Computed values

WPd12 (Im-3)
functional: PET-OMat-S (machine-learned potential)
bulk modulus K: 157 GPa

Ta (Im-3m)
functional: DFT-PBEsol
density of electronic states g(E) within roughly 0.2 eV on either side of the Fermi level: 1.329 states/eV per atom
mean magnitude of the group velocity on the Fermi surface: 6.071 10⁵ m/s
energy relative to the Cccm phase: -114.1 meV/atom

MnSeO4 (Cmcm), -2.25% biaxial strain in the (001) plane, other dimensions held
functional: DFT-HSE06
theoretical VBM–CBM gap: 2.77 eV

double perovskite Ba2YNbO6, +1% uniaxial strain along [111], other dimensions held
functional: DFT-PBEsol
remark: doubtful
electron effective mass: 0.67 m_e

HfMnPtRh (F-43m)
functional: PBEsol+SOC
density of electronic states g(E) within roughly 0.2 eV on either side of the Fermi level: 0.791 states/eV per atom
maximum site-projected spin moment: 3.838 μB
maximum magnitude of the site-projected orbital moment: 0.028 μB

SrPd2Si2 (P4/nmm)
functional: DFT-PBEsol
E_f: -0.78 eV atom⁻¹

InYAl2N4 (P3m1), -1.5% biaxial strain in the (0001) plane
functional: DFT-HSE06
theoretical direct band gap: 2.418 eV

AlBPSb (Pm), -2% biaxial strain in the (001) plane
functional: DFT-PBEsol
reflectance (589 nm): 36.73 %
index of refraction at 589 nm: 3.896
589 nm extinction coefficient: 0.813
index of refraction at 193 nm: 1.240
193 nm extinction coefficient: 2.761

NbSn2S3Se3 (R3), at 4 GPa
functional: r²SCAN+rVV10
(V − V_0)/V_0: -9.242 %

C18H10Cl2O2Se2 (P-1), at 2 GPa
functional: r²SCAN+D3(BJ)
theoretical VBM–CBM gap: 1.16 eV

GaAl2BN4 (Imm2)
functional: PET-OMat-S (machine-learned potential)
remark: without LO-TO splitting
maximum zone-center phonon frequency (no LO-TO splitting): 1301 cm^-1

Ne (Im-3m)
functional: r²SCAN+D3(BJ)
remark: doubtful: two programs disagree under rVV10
harmonic mean of the directional hole effective masses: 5.631 m_e

BaSrSbBr (R3m), on the lattice of BaSrSbI
functional: DFT-HSE06
theoretical direct band gap: 1.816 eV
elastic stiffness constant C11: 31.07 GPa
elastic stiffness constant C12: 14.66 GPa
elastic stiffness constant C13: 6.16 GPa
elastic stiffness constant C33: 22.79 GPa
elastic stiffness constant C44: 0.33 GPa

Pb2ZnSn3S6 (C2/m), on the lattice of Pb2CdSn3S6
functional: DFT-PBEsol
average nearest-neighbour interatomic distance: 2.634 angstrom
avg. NN distance at the Zn site (6 neighbors): 2.670 angstrom

FeIr4Mg3 (P4/mmm)
functional: DFT-r2SCAN
density of electronic states g(E) within roughly 0.2 eV on either side of the Fermi level: 0.598 states/eV per atom
spin polarization P close to the Fermi level: 22.19 %
Hill shear modulus: 90.72 GPa
Hill Young's modulus E_H: 232.5 GPa
elastic stiffness constant C11: 321.0 GPa
elastic stiffness constant C12: 82.76 GPa

Np (P4/nmm)
functional: DFT (LDA)
remark: doubtful
mean magnitude of the group velocity on the Fermi surface: 2.086 10⁵ m/s

MgVI4 (C2/m), spins up-up-down
functional: PBEsol+SOC
magnetization M: 0.17 μ_B/atom

Hf3ZrS5Te3 (P3m1)
functional: r²SCAN+rVV10
E_f: -1.53 eV atom⁻¹

TiNb5Si3 (R3)
functional: PET-OMat-S (machine-learned potential)
remark: without LO-TO splitting
maximum zone-center phonon frequency (no LO-TO splitting): 399 cm^-1

Pd6AuCu (P4/mmm), +2.4% uniaxial strain along [001]
functional: EAM (force field)
E_strain: 1.909 meV/atom
uniaxial stress (+ tensile, − compressive): 1.774 GPa

GeO2 (Pbca)
functional: TPSS
median optical excitation energy: 10.40 eV

HfTa2C (Cmmm), Cmmm order with 44% unlike pairs
functional: SevenNet-l3i5 (machine-learned potential)
ΔE relative to the Cmmm ordered structure (67% unlike pairs): 114.1 meV/atom

W2MoSe6 (P-6m2), -1.5% biaxial strain in the (0001) plane
functional: PBEsol+DMFT
theoretical VBM–CBM gap: 1.10 eV

NbMo2CrN2 (P4mm), +1% biaxial strain in the (001) plane
functional: PBEsol+DMFT
largest screened d-shell local moment in the paramagnetic phase: 2.275 μB
max. instantaneous d moment: 2.798 μB